According to LAK on r²SCAN geometries, an O atom (neighbours In at 2.11 Å (which has 5 O), In at 2.11 Å (6 O), In at 2.14 Å (4 O); 2.98 Å from the defect) at an O vacancy (charge +1; the missing O was bonded to 3 In; nearest metals In at 1.9 Å, In at 2.2 Å, In at 2.3 Å, Ga at 3.0 Å and Zn at 3.1 Å) in amorphous In-Ga-Zn oxide (In:Ga:Zn = 4:2:3) (remark: not checked against measurements; a learned potential made the glass; it may ionize in a larger cell; this form is never the stable one in HSE06) has a one-third of the trace of the ¹⁷O hyperfine tensor of -55.1 MHz, a smallest-magnitude principal component of the oxygen-17 hyperfine interaction of -45.3 MHz, a ¹⁷O hyperfine tensor eigenvalue of second-largest magnitude of -46.0 MHz and a ¹⁷O hyperfine principal value (largest in magnitude) of -74.1 MHz.
According to LAK on r²SCAN geometries, an O atom (neighbours Ga at 1.91 Å (which has 4 O), Zn at 1.91 Å (4 O), In at 2.05 Å (3 O); 2.42 Å from the defect) at an O vacancy holding one H (charge 0; as H on metal; the missing O was bonded to 3 In and 1 Ga; nearest metals Ga at 1.9 Å, In at 2.3 Å, In at 2.5 Å, In at 2.8 Å and In at 2.9 Å) in reduced-density amorphous InGaZnO4 (ρ = 5.53 g cm⁻³) (remark: not checked against measurements; a learned potential made the glass; this form is never the stable one in HSE06) has a one-third of the trace of the ¹⁷O hyperfine tensor of -34.1 MHz, a smallest-magnitude principal component of the oxygen-17 hyperfine interaction of -20.9 MHz, a ¹⁷O hyperfine tensor eigenvalue of second-largest magnitude of -21.4 MHz and a ¹⁷O hyperfine principal value (largest in magnitude) of -60.1 MHz.
According to HSE06 on r²SCAN geometries, an O atom (neighbours Zn at 1.93 Å (which has 4 O), Zn at 2.05 Å (4 O), In at 2.07 Å (4 O), Zn at 2.39 Å (5 O); 2.74 Å from the defect) at interstitial H (charge 0; as H on metal; nearest metals In at 2.2 Å, Ga at 2.7 Å, Ga at 2.9 Å, Zn at 3.0 Å and Zn at 3.0 Å) in amorphous In-Ga-Zn oxide (In:Ga:Zn = 1:3:2) (remark: a learned potential made the glass; this form is never the stable one in HSE06) has a one-third of the trace of the ¹⁷O hyperfine tensor of -6.3 MHz, a smallest-magnitude principal component of the oxygen-17 hyperfine interaction of 5.7 MHz, a ¹⁷O hyperfine tensor eigenvalue of second-largest magnitude of 5.8 MHz and a ¹⁷O hyperfine principal value (largest in magnitude) of -30.3 MHz.
According to r2SCAN, an O atom (neighbours Ga at 1.85 Å (which has 4 O), Zn at 2.17 Å (5 O), In at 2.18 Å (5 O); H at 2.24 Å; 2.24 Å from the defect) at interstitial H (charge 0; as H on metal; nearest metals Zn at 1.8 Å, In at 2.4 Å, Ga at 2.7 Å, In at 3.0 Å and Ga at 3.1 Å) in a-InGaZnO (In:Ga:Zn = 10:1:1) (remark: a learned potential made the glass; this form is never the stable one in HSE06) has a one-third of the trace of the ¹⁷O hyperfine tensor of -48.0 MHz, a smallest-magnitude principal component of the oxygen-17 hyperfine interaction of -19.0 MHz, a ¹⁷O hyperfine tensor eigenvalue of second-largest magnitude of -19.0 MHz and a ¹⁷O hyperfine principal value (largest in magnitude) of -106 MHz.
According to LAK on r²SCAN geometries, an O atom (neighbours Ga at 1.85 Å (which has 4 O), Zn at 1.89 Å (2 O), Zn at 1.90 Å (4 O); 3.25 Å from the defect) at an O vacancy holding one H (charge 0; as H on metal; the missing O was bonded to 1 Ga and 3 Zn; nearest metals Zn at 1.6 Å, Zn at 1.7 Å, Zn at 1.8 Å, Zn at 3.5 Å and Zn at 3.5 Å) in amorphous In-Ga-Zn oxide (In:Ga:Zn = 1:3:6) (remark: not checked against measurements; a learned potential made the glass; this form is never the stable one in HSE06) has a one-third of the trace of the ¹⁷O hyperfine tensor of -52.7 MHz, a smallest-magnitude principal component of the oxygen-17 hyperfine interaction of -43.4 MHz, a ¹⁷O hyperfine tensor eigenvalue of second-largest magnitude of -43.7 MHz and a ¹⁷O hyperfine principal value (largest in magnitude) of -70.9 MHz.
At the r2SCAN level, an O atom (neighbours Ga at 1.81 Å (which has 4 O), Zn at 1.90 Å (4 O), Zn at 1.97 Å (5 O); 2.46 Å from the defect) at an O vacancy holding two H (charge +1; as unbonded H and H on metal; the missing O was bonded to 3 Ga; nearest metals Ga at 1.7 Å, Ga at 2.1 Å, Ga at 2.5 Å, Ga at 3.0 Å and Ga at 3.4 Å) in amorphous Ga-Zn-O with Ga:Zn = 5:1 (remark: a learned potential made the glass; this form is never the stable one in HSE06) shows a one-third of the trace of the ¹⁷O hyperfine tensor of -20.7 MHz, a smallest-magnitude principal component of the oxygen-17 hyperfine interaction of -10.0 MHz, a ¹⁷O hyperfine tensor eigenvalue of second-largest magnitude of -10.1 MHz and a ¹⁷O hyperfine principal value (largest in magnitude) of -42.1 MHz.
According to r2SCAN, an O atom (neighbours Ga at 1.87 Å (which has 4 O), Ga at 1.88 Å (4 O), Ga at 1.99 Å (4 O); 2.62 Å from the defect) at an O vacancy (charge +1; the missing O was bonded to 1 Ga and 2 Zn; nearest metals Ga at 1.8 Å, Zn at 2.1 Å, Zn at 2.3 Å, Zn at 3.2 Å and Ga at 3.4 Å) in amorphous Ga-Zn oxide (Ga:Zn = 1:2) (remark: not checked against measurements; a learned potential made the glass; it may ionize in a larger cell; this form is never the stable one in HSE06) has a one-third of the trace of the ¹⁷O hyperfine tensor of -115 MHz, a smallest-magnitude principal component of the oxygen-17 hyperfine interaction of -105 MHz, a ¹⁷O hyperfine tensor eigenvalue of second-largest magnitude of -106 MHz and a ¹⁷O hyperfine principal value (largest in magnitude) of -133 MHz.
According to LAK on r²SCAN geometries, an O atom (neighbours Ga at 1.83 Å (which has 3 O), Ga at 1.87 Å (4 O), Zn at 2.04 Å (4 O); 1.96 Å from the defect) at an O vacancy holding one H (charge 0; as H on metal; the missing O was bonded to 2 Ga and 1 Zn; nearest metals Zn at 1.9 Å, Ga at 1.9 Å, Ga at 2.3 Å, Zn at 3.3 Å and Ga at 3.3 Å) in amorphous Ga-Zn-O with Ga:Zn = 1:1 (remark: not checked against measurements; a learned potential made the glass; this form is never the stable one in HSE06) has a one-third of the trace of the ¹⁷O hyperfine tensor of -49.8 MHz, a smallest-magnitude principal component of the oxygen-17 hyperfine interaction of -34.7 MHz, a ¹⁷O hyperfine tensor eigenvalue of second-largest magnitude of -35.2 MHz and a ¹⁷O hyperfine principal value (largest in magnitude) of -79.6 MHz.
According to r2SCAN, an O atom (neighbours Ga at 1.82 Å (which has 4 O), Zn at 1.89 Å (4 O), Zn at 1.92 Å (3 O); 2.69 Å from the defect) at interstitial H (charge 0; as H on metal; nearest metals Zn at 1.6 Å, Zn at 2.1 Å, Zn at 2.8 Å, Zn at 3.2 Å and In at 3.3 Å) in a-InGaZnO (In:Ga:Zn = 1:1:2) (remark: a learned potential made the glass; the structure isn't a minimum in HSE06; this form is never the stable one in HSE06) has a one-third of the trace of the ¹⁷O hyperfine tensor of -45.8 MHz, a smallest-magnitude principal component of the oxygen-17 hyperfine interaction of -32.9 MHz, a ¹⁷O hyperfine tensor eigenvalue of second-largest magnitude of -33.0 MHz and a ¹⁷O hyperfine principal value (largest in magnitude) of -71.3 MHz.
At the HSE06 on r²SCAN geometries level, an O atom (neighbours In at 2.11 Å (which has 5 O), Zn at 2.12 Å (4 O), In at 2.17 Å (5 O), In at 2.20 Å (6 O); 2.89 Å from the defect) at an O vacancy (charge +1; the missing O was bonded to 2 In and 2 Zn; nearest metals In at 2.0 Å, Zn at 2.4 Å, In at 2.5 Å, Zn at 2.7 Å and Zn at 2.8 Å) in amorphous In-Zn-O with In:Zn = 1:3 (remark: not checked against measurements; a learned potential made the glass; it may ionize in a larger cell; this form is never the stable one in HSE06) shows a one-third of the trace of the ¹⁷O hyperfine tensor of -70.9 MHz, a smallest-magnitude principal component of the oxygen-17 hyperfine interaction of -59.8 MHz, a ¹⁷O hyperfine tensor eigenvalue of second-largest magnitude of -60.5 MHz and a ¹⁷O hyperfine principal value (largest in magnitude) of -92.3 MHz.
According to LAK on r²SCAN geometries, an O atom (neighbours Zn at 1.93 Å (which has 5 O), Zn at 1.99 Å (4 O), Zn at 2.02 Å (4 O), In at 2.22 Å (4 O); 2.91 Å from the defect) at an O vacancy holding one H (charge 0; as H on metal; the missing O was bonded to 1 In, 2 Ga and 1 Zn; nearest metals Ga at 1.7 Å, In at 1.8 Å, Ga at 2.1 Å, Zn at 2.6 Å and Zn at 3.6 Å) in a-InGaZnO (In:Ga:Zn = 1:2:1) (remark: not checked against measurements; a learned potential made the glass; this form is never the stable one in HSE06) has a one-third of the trace of the ¹⁷O hyperfine tensor of -39.3 MHz, a smallest-magnitude principal component of the oxygen-17 hyperfine interaction of -30.4 MHz, a ¹⁷O hyperfine tensor eigenvalue of second-largest magnitude of -30.5 MHz and a ¹⁷O hyperfine principal value (largest in magnitude) of -57.1 MHz.
At the LAK on r²SCAN geometries level, an O atom (neighbours Zn at 1.96 Å (which has 4 O), Zn at 1.98 Å (4 O), Zn at 1.98 Å (4 O), Zn at 2.07 Å (4 O); 2.46 Å from the defect) with the most spin in its sphere at interstitial H (charge 0; as H on metal; nearest metals Zn at 1.7 Å, Zn at 1.8 Å, Zn at 3.1 Å, Zn at 3.3 Å and Ga at 3.3 Å) in amorphous Ga-Zn-O with Ga:Zn = 1:5 (remark: a learned potential made the glass; the structure isn't a minimum in HSE06; this form is never the stable one in HSE06) shows a one-third of the trace of the ¹⁷O hyperfine tensor of -32.0 MHz, a smallest-magnitude principal component of the oxygen-17 hyperfine interaction of -5.0 MHz, a ¹⁷O hyperfine tensor eigenvalue of second-largest magnitude of -5.0 MHz and a ¹⁷O hyperfine principal value (largest in magnitude) of -85.0 MHz.
According to HSE06 on r²SCAN geometries, an O atom (neighbours Ga at 1.84 Å (which has 3 O), Zn at 2.01 Å (4 O), In at 2.23 Å (5 O), Ga at 2.31 Å (5 O); 2.82 Å from the defect) at an O vacancy (charge +1; the missing O was bonded to 2 Ga and 1 Zn; nearest metals Ga at 1.6 Å, Ga at 1.9 Å, Zn at 2.1 Å, Zn at 3.0 Å and In at 3.2 Å) in a-InGaZnO (In:Ga:Zn = 2:1:2) (remark: not checked against measurements; a learned potential made the glass; this form is never the stable one in HSE06) has a one-third of the trace of the ¹⁷O hyperfine tensor of -38.4 MHz, a smallest-magnitude principal component of the oxygen-17 hyperfine interaction of -28.4 MHz, a ¹⁷O hyperfine tensor eigenvalue of second-largest magnitude of -28.7 MHz and a ¹⁷O hyperfine principal value (largest in magnitude) of -58.1 MHz.
At the HSE06 on r²SCAN geometries level, an O atom (neighbours Ga at 1.86 Å (which has 3 O), In at 2.10 Å (6 O), In at 2.18 Å (5 O); 3.17 Å from the defect) at an O vacancy holding one H (charge 0; as H on metal; the missing O was bonded to 1 In and 2 Ga; nearest metals Ga at 1.8 Å, Ga at 2.0 Å, In at 2.1 Å, Ga at 3.6 Å and Ga at 3.6 Å) in amorphous In-Ga-O with In:Ga = 1:5 (remark: not checked against measurements; a learned potential made the glass; it may ionize in a larger cell; this form is never the stable one in HSE06) shows a one-third of the trace of the ¹⁷O hyperfine tensor of -67.1 MHz, a smallest-magnitude principal component of the oxygen-17 hyperfine interaction of -51.1 MHz, a ¹⁷O hyperfine tensor eigenvalue of second-largest magnitude of -52.4 MHz and a ¹⁷O hyperfine principal value (largest in magnitude) of -97.9 MHz.
At the r2SCAN level, an O atom (neighbours In at 2.05 Å (which has 5 O), In at 2.11 Å (4 O), In at 2.16 Å (5 O), Zn at 2.42 Å (4 O); 2.49 Å from the defect) at an O vacancy holding one H (charge 0; as H on metal; the missing O was bonded to 1 In, 1 Ga and 1 Zn; nearest metals Zn at 1.9 Å, Ga at 1.9 Å, In at 2.2 Å, Ga at 3.3 Å and Ga at 3.8 Å) in a-InGaZnO (In:Ga:Zn = 3:2:1) (remark: not checked against measurements; a learned potential made the glass; this form is never the stable one in HSE06) shows a one-third of the trace of the ¹⁷O hyperfine tensor of -57.2 MHz, a smallest-magnitude principal component of the oxygen-17 hyperfine interaction of -44.1 MHz, a ¹⁷O hyperfine tensor eigenvalue of second-largest magnitude of -44.2 MHz and a ¹⁷O hyperfine principal value (largest in magnitude) of -83.3 MHz.
According to r2SCAN, an O atom (neighbours Ga at 1.83 Å (which has 4 O), In at 2.10 Å (3 O), In at 2.32 Å (5 O); 3.21 Å from the defect) at an O vacancy (charge +1; the missing O was bonded to 2 In and 1 Ga; nearest metals In at 1.5 Å, Ga at 2.6 Å, In at 2.7 Å, Zn at 3.2 Å and In at 4.7 Å) in amorphous In-Ga-Zn oxide (In:Ga:Zn = 4:1:1) (remark: not checked against measurements; a learned potential made the glass; this form is never the stable one in HSE06) has a one-third of the trace of the ¹⁷O hyperfine tensor of -40.3 MHz, a smallest-magnitude principal component of the oxygen-17 hyperfine interaction of -29.2 MHz, a ¹⁷O hyperfine tensor eigenvalue of second-largest magnitude of -29.4 MHz and a ¹⁷O hyperfine principal value (largest in magnitude) of -62.4 MHz.
At the r2SCAN level, an O atom (neighbours Zn at 1.97 Å (which has 3 O), Zn at 1.99 Å (4 O), Zn at 2.00 Å (4 O), In at 2.33 Å (6 O); 2.31 Å from the defect) at an O vacancy (charge +1; the missing O was bonded to 4 Zn; nearest metals Zn at 1.8 Å, Zn at 1.8 Å, Zn at 1.9 Å, Zn at 2.1 Å and Ga at 3.4 Å) in a-InGaZnO (In:Ga:Zn = 5:1:6) (remark: not checked against measurements; a learned potential made the glass; it may ionize in a larger cell; this form is never the stable one in HSE06) shows a one-third of the trace of the ¹⁷O hyperfine tensor of -47.2 MHz, a smallest-magnitude principal component of the oxygen-17 hyperfine interaction of -39.9 MHz, a ¹⁷O hyperfine tensor eigenvalue of second-largest magnitude of -40.2 MHz and a ¹⁷O hyperfine principal value (largest in magnitude) of -61.4 MHz.
According to LAK on r²SCAN geometries, an O atom (neighbours Ga at 1.81 Å (which has 4 O), Zn at 1.94 Å (4 O), In at 2.27 Å (5 O); 2.98 Å from the defect) at an O vacancy (charge +1; the missing O was bonded to 4 In; nearest metals In at 2.0 Å, In at 2.0 Å, In at 2.3 Å, In at 3.6 Å and In at 3.7 Å) in amorphous In-Ga-Zn oxide (In:Ga:Zn = 5:1:3) (remark: not checked against measurements; a learned potential made the glass; it may ionize in a larger cell; this form is never the stable one in HSE06) has a one-third of the trace of the ¹⁷O hyperfine tensor of -51.3 MHz, a smallest-magnitude principal component of the oxygen-17 hyperfine interaction of -42.9 MHz, a ¹⁷O hyperfine tensor eigenvalue of second-largest magnitude of -43.3 MHz and a ¹⁷O hyperfine principal value (largest in magnitude) of -67.6 MHz.
At the r2SCAN level, an O atom (neighbours Zn at 1.95 Å (which has 4 O), Zn at 1.98 Å (3 O), Zn at 2.03 Å (4 O), Zn at 2.11 Å (4 O); 2.7 Å from the defect) at an O vacancy holding two H (charge +1; as two H on metals; the missing O was bonded to 1 In and 3 Zn; nearest metals Zn at 2.0 Å, Zn at 2.1 Å, In at 2.2 Å, Zn at 2.8 Å and Zn at 3.3 Å) in a-InGaZnO (In:Ga:Zn = 3:1:1) (remark: a learned potential made the glass; the structure isn't a minimum in HSE06; this form is never the stable one in HSE06) shows a one-third of the trace of the ¹⁷O hyperfine tensor of -13.0 MHz, a smallest-magnitude principal component of the oxygen-17 hyperfine interaction of 2.2 MHz, a ¹⁷O hyperfine tensor eigenvalue of second-largest magnitude of 2.2 MHz and a ¹⁷O hyperfine principal value (largest in magnitude) of -43.5 MHz.